DFT results

| crystal | space group | system | method | result |
|---|---|---|---|---|
| Sc6CuAuIn4 | I4/mmm, #139 | biaxial ε_∥ = +1.5%, (001) plane | MACE-MPA-0 (machine-learned potential) | lowest q = 0 optical phonon frequency ν_opt (minus sign if imaginary) -30.20 cm^-1 |
| Cd2AlAsN4 | Pmn2_1, #31 | - | DFT-PBEsol | G_H 66.92 GPa; E_Hill 175.4 GPa; highest Γ-point phonon frequency of the simulation cell 811.7 cm^-1; Poisson's ratio ν_H in the Hill approximation 0.310; polycrystalline longitudinal sound velocity 6.268 km s⁻¹; polycrystalline shear wave velocity 3.286 km s⁻¹ |
| NbTeSe4 | C2/c | - | rVV10 | formation enthalpy -0.31 eV per atom |
| La3FeO | Pm-3m, #221 | - | DFT-r2SCAN | total magnetic moment per atom 0.57 μ_B/atom |